| compound | space group | functional | result |
|---|---|---|---|
| cubic Ti3ON3 | I-43m, no. 217 | r2SCAN | states at the Fermi level per eV per atom of its element (Ti 3d) 0.38; states at the Fermi level per eV per atom of its element (O 2p) 0.059; states at the Fermi level per eV per atom of its element (N 2p) 0.066 |
| orthorhombic LaGaSb2 | C222_1, no. 20 | r2SCAN+rVV10 | states at the Fermi level per eV per atom of its element (La 5d) 0.12; states at the Fermi level per eV per atom of its element (La 4f) 0.053; states at the Fermi level per eV per atom of its element (Ga 4s) 0.026; states at the Fermi level per eV per atom of its element (Ga 4p) 0.14; states at the Fermi level per eV per atom of its element (Sb 5s) 0.014; states at the Fermi level per eV per atom of its element (Sb 5p) 0.25 |
| Heusler LuPd2In | - | r2SCAN | states at the Fermi level per eV per atom of its element (Lu 5d) 0.54; states at the Fermi level per eV per atom of its element (Lu 4f) 0.001; states at the Fermi level per eV per atom of its element (Pd 4d) 0.21; states at the Fermi level per eV per atom of its element (In 5s) 0.047; states at the Fermi level per eV per atom of its element (In 5p) 0.53 |
| TiCuAuZn | F-43m | r2SCAN | states at the Fermi level per eV per atom of its element (Ti 3d) 1.16; states at the Fermi level per eV per atom of its element (Cu 3d) 0.14; states at the Fermi level per eV per atom of its element (Au 5d) 0.077; states at the Fermi level per eV per atom of its element (Zn 3d) 0.007 |
| trigonal Sc3P2Se | P-3m1, no. 164 | r2SCAN | states at the Fermi level per eV per atom of its element (Sc 3d) 0.41; states at the Fermi level per eV per atom of its element (P 3p) 0.041; states at the Fermi level per eV per atom of its element (Se 4p) 0.046 |
| monoclinic MnNi3Ga | C2/c, no. 15 | r2SCAN | states at the Fermi level per eV per atom of its element (Mn 3d) 0.37; states at the Fermi level per eV per atom of its element (Ni 3d) 0.55; states at the Fermi level per eV per atom of its element (Ga 4s) 0.046; states at the Fermi level per eV per atom of its element (Ga 4p) 0.27 |
| tetragonal CaY2Cu3 | P4/mmm, no. 123 | r2SCAN | states at the Fermi level per eV per atom of its element (Ca 3d) 0.46; states at the Fermi level per eV per atom of its element (Y 4d) 0.87; states at the Fermi level per eV per atom of its element (Cu 3d) 0.096 |
| tetragonal YInBi2 | P4/mmm, no. 123 | r2SCAN+rVV10 | states at the Fermi level per eV per atom of its element (Y 4d) 0.59; states at the Fermi level per eV per atom of its element (In 5s) 0.18; states at the Fermi level per eV per atom of its element (In 5p) 0.30; states at the Fermi level per eV per atom of its element (Bi 6s) 0.030; states at the Fermi level per eV per atom of its element (Bi 6p) 0.51 |
| monoclinic Ca2Rh3Ir3B4 | P2/m, no. 10 | r2SCAN | states at the Fermi level per eV per atom of its element (Ca 3d) 0.11; states at the Fermi level per eV per atom of its element (Rh 4d) 0.20; states at the Fermi level per eV per atom of its element (Ir 5d) 0.16; states at the Fermi level per eV per atom of its element (B 2p) 0.10 |
| tetragonal Ba2V5O9 | P4/mmm, no. 123 | r2SCAN+U | states at the Fermi level per eV per atom of its element (Ba 5d) 0.019; states at the Fermi level per eV per atom of its element (V 3d) 0.23; states at the Fermi level per eV per atom of its element (O 2p) 0.036 |
| monoclinic C8H4Cl2CuN2S4 | C2/m, no. 12 | r2SCAN+rVV10 | states at the Fermi level per eV per atom of its element (Cu 3d) 1.22; states at the Fermi level per eV per atom of its element (C 2p) 0.12; states at the Fermi level per eV per atom of its element (N 2p) 0.22; states at the Fermi level per eV per atom of its element (H 1s) 0.004; states at the Fermi level per eV per atom of its element (S 3p) 0.27; states at the Fermi level per eV per atom of its element (Cl 3p) 0.25 |
| BaMg2Au3 | Cmcm | r2SCAN | states at the Fermi level per eV per atom of its element (Ba 5d) 0.82; states at the Fermi level per eV per atom of its element (Au 5d) 0.043 |
| monoclinic Ba6AsTe2At3 | C2/m, no. 12 | r2SCAN+rVV10 | states at the Fermi level per eV per atom of its element (Ba 5d) 0.77; states at the Fermi level per eV per atom of its element (As 4s) 0.005; states at the Fermi level per eV per atom of its element (As 4p) 0.043; states at the Fermi level per eV per atom of its element (Te 5s) 0.005; states at the Fermi level per eV per atom of its element (Te 5p) 0.033; states at the Fermi level per eV per atom of its element (At 6p) 0.036 |
| orthorhombic Sc3InAl | Cmcm, no. 63 | r2SCAN | states at the Fermi level per eV per atom of its element (Sc 3d) 0.87; states at the Fermi level per eV per atom of its element (In 5s) 0.012; states at the Fermi level per eV per atom of its element (In 5p) 0.24; states at the Fermi level per eV per atom of its element (Al 3p) 0.26 |
| tetragonal Y2Ni4AuGe3 | P-4m2, no. 115 | r2SCAN | states at the Fermi level per eV per atom of its element (Y 4d) 0.76; states at the Fermi level per eV per atom of its element (Ni 3d) 0.67; states at the Fermi level per eV per atom of its element (Au 5d) 0.17; states at the Fermi level per eV per atom of its element (Ge 4s) 0.040; states at the Fermi level per eV per atom of its element (Ge 4p) 0.46 |
| orthorhombic CaLa2Se3 | Immm, no. 71 | r2SCAN+rVV10 | states at the Fermi level per eV per atom of its element (Ca 3d) 0.21; states at the Fermi level per eV per atom of its element (La 5d) 0.89; states at the Fermi level per eV per atom of its element (La 4f) 0.17; states at the Fermi level per eV per atom of its element (Se 4p) 0.055 |
| orthorhombic Pd5CuAl6 | Cmmm, no. 65 | r2SCAN | states at the Fermi level per eV per atom of its element (Pd 4d) 0.17; states at the Fermi level per eV per atom of its element (Cu 3d) 0.064; states at the Fermi level per eV per atom of its element (Al 3p) 0.26 |
| tetragonal FeRh4ZnGa2 | P4/mmm, no. 123 | r2SCAN | states at the Fermi level per eV per atom of its element (Fe 3d) 0.20; states at the Fermi level per eV per atom of its element (Rh 4d) 0.16; states at the Fermi level per eV per atom of its element (Zn 3d) 0.009; states at the Fermi level per eV per atom of its element (Ga 4s) 0.021; states at the Fermi level per eV per atom of its element (Ga 4p) 0.090 |
| Yb4(AsO2)2(AsO3)(AsO4) | P1 | r2SCAN | states at the Fermi level per eV per atom of its element (Yb 5d) 0.035; states at the Fermi level per eV per atom of its element (Yb 4f) 2.77; states at the Fermi level per eV per atom of its element (As 4s) 0.006; states at the Fermi level per eV per atom of its element (As 4p) 0.11; states at the Fermi level per eV per atom of its element (O 2p) 0.044 |
| monoclinic Y6C2I7 | C2/m, no. 12 | r2SCAN+rVV10 | states at the Fermi level per eV per atom of its element (Y 4d) 0.56; states at the Fermi level per eV per atom of its element (C 2p) 0.055; states at the Fermi level per eV per atom of its element (I 5p) 0.045 |
| monoclinic K2TlUTe4 | P2/m, no. 10 | r2SCAN+rVV10 | states at the Fermi level per eV per atom of its element (Tl 6s) 0.77; states at the Fermi level per eV per atom of its element (Tl 6p) 0.018; states at the Fermi level per eV per atom of its element (U 6d) 0.31; states at the Fermi level per eV per atom of its element (U 5f) 0.85; states at the Fermi level per eV per atom of its element (Te 5s) 0.005; states at the Fermi level per eV per atom of its element (Te 5p) 0.47 |
| InGa | Pmmm | r2SCAN | states at the Fermi level per eV per atom of its element (In 5s) 0.13; states at the Fermi level per eV per atom of its element (In 5p) 0.24; states at the Fermi level per eV per atom of its element (Ga 4s) 0.12; states at the Fermi level per eV per atom of its element (Ga 4p) 0.28 |
| orthorhombic CsNpCuPo3 | Cmcm, no. 63 | r2SCAN+rVV10 | states at the Fermi level per eV per atom of its element (Np 6d) 0.11; states at the Fermi level per eV per atom of its element (Np 5f) 0.72; states at the Fermi level per eV per atom of its element (Cu 3d) 0.23; states at the Fermi level per eV per atom of its element (Po 6p) 0.37 |
| HfIr6Zn5 | Cmmm | r2SCAN | states at the Fermi level per eV per atom of its element (Hf 5d) 0.23; states at the Fermi level per eV per atom of its element (Ir 5d) 0.47; states at the Fermi level per eV per atom of its element (Zn 3d) 0.024 |